First-principles data

Formula	Symmetry	Theory	Result
Pd6SnSb	P4/mmm	r²SCAN	density 11.30 g/cm³; energy above competing phases 32 meV/atom; cohesive energy 4.22 eV/atom; states at Fermi level 0.47 per eV per atom
lithium calcium germanate	I-42m	r2SCAN+rVV10	density 3.70 g/cm³; energy above competing phases -23 meV/atom; cohesive energy 5.09 eV/atom
BaBiO(BO3)	Pna21	r²SCAN	density 6.67 g/cm³; energy above competing phases 52 meV/atom; cohesive energy 5.47 eV/atom
potassium gallium sulfate	C2/m	r²SCAN	density 3.13 g/cm³; energy above competing phases -38 meV/atom; cohesive energy 4.44 eV/atom
InCrTeO6	P321	r2SCAN+U+rVV10	density 6.37 g/cm³; energy above competing phases 3 meV/atom
TiIr2	I41/amd	r²SCAN	density 16.48 g/cm³; energy above competing phases 3 meV/atom; cohesive energy 7.16 eV/atom; states at Fermi level 0.62 per eV per atom
Sr16MnGe15O48	Fm-3m	r2SCANh	density 6.32 g/cm³; energy above competing phases 77 meV/atom
Bi4CdTe7	P-3m1	optB86b-vdW	density 7.61 g/cm³; energy above competing phases 8 meV/atom